HSE06 ΔSCF predicts that an Al atom (bonded to 3 O at 1.72 to 1.74 Å and 1 N at 2.00 Å; bonded to the added N; 3.8 Å into the amorphous Al2O3 from the interface) at an O vacancy with added N (charge +3; spin moment 2 μB; 2.2 Å into the amorphous Al2O3 from the interface) in a stack of amorphous Al₂O₃/amorphous InGaZnO₄ heterostructure (remark: atoms' shifts narrowly missed their lab check; one small model of the interface; the mean of any spin-split line; includes a wider rearrangement of the stack; atoms move off their sites; the frozen core made Al's shifts 12% off in test molecules) has a ΔE_B(Al 2p) relative to the same atom in the defect-free system of 1.36 eV. r2SCAN ΔSCF gives a vacancy of Al next to a vacancy of N in wurtzite AlN [P63mc] (charge -2, atom: Al with 4 N at 1.78 to 1.92 Å, 3.1 Å from the defect) (remark: such values missed their lab check, which had only other elements) an E_B(Al 2p) − E_B(Al 2p, perfect crystal) of -1.39 eV, an initial-state component of the aluminum 2p XPS chemical shift, referenced to the defect-free host of -1.37 eV and a core-hole screening component of the aluminum 2p XPS chemical shift vs. the defect-free crystal of -0.02 eV. PBEsol ΔSCF on r2SCAN geometries gives the oxygen vacancy complexed with a germanium dopant on an aluminum site (VO–GeAl) in α-aluminium oxide (charge +1, atom: Al with 5 O at 1.83 to 1.93 Å, 2.0 Å from the defect) (remark: such values missed their lab check, which had only other elements) an E_B(Al 2p) − E_B(Al 2p, perfect crystal) of 0.49 eV. HSE06 ΔSCF on r2SCAN geometries gives Al on Ga's site next to Mg on Zn's site in InGaZnO4 [P2/m] (Ga and Zn ordered in rows, charge 0, atom: Al with 5 O at 1.80 to 2.08 Å, part of the defect) (remark: such values missed their lab check, which had only other elements) an Al 2p core-level binding energy shift relative to substitutional Al on the Ga site in charge state 0 of -0.02 eV.